{"formula": "hydroxylated α-quartz SiO2(0001) (9.7 geminal silanols/nm²)", "case": "etch step (*O)SiF3 + FNO(g) → *ONO + SiF4(g) (FNO breaking the last Si-O back bond; once the site has reacted with 1 HF), simulation cell of 1.44 nm²", "xc": "r²SCAN+rVV10", "remark": "not checked against measurements", "adsorption energy of the pre-reaction complex (negative if exothermic) [eV]": -0.30, "E(separated products) − E(separated reactants) [eV]": 0.36, "ΔE on going from isolated reactants to isolated products at the preferred site among those tested [eV]": 0.15, "energy of reaction from infinitely separated reactants to surface-bound products prior to desorption [eV]": -0.13}
{"formula": "clean Ge(001)-2×1", "case": "reaction PH2C(CH3)3(g) → PHC(CH3)3* + H* (dissociative adsorption) at the two atoms of one dimer (bare Ge and bare Ge), 2.56 nm² cell", "xc": "r²SCAN+rVV10", "remark": "not checked against measurements", "precursor-state adsorption energy before reaction (negative = bound) [eV]": -1.55, "reaction energy from separated reactants to product [eV]": -1.75}